## ZrAuAl [P63/mmc], +1.5% uniaxial strain along [11-20]
HSEsol results
remark: without LO-TO splitting
highest Γ-point phonon frequency: 340 cm-1

## orthorhombic YTiNO₂ [I2₁2₁2₁, #24]
r²SCAN results
volumetric mass density: 5.289 g/cm^3
⟨dNN⟩: 2.031 Å
unit-cell parameter a: 5.460 Å
b lattice parameter: 5.488 Å
c-axis length: 7.661 Å
mean distance d_avg of the 5 nearest atoms from the Y site: 2.334 Å

## monoclinic B₅P₂AsBi₂ [C2, #5]
optPBE-vdW results
atomic volume: 15.5 Å³ per atom

## B19 NbPt
GGA-PBEsol results
atomic volume: 15.9 Å³ per atom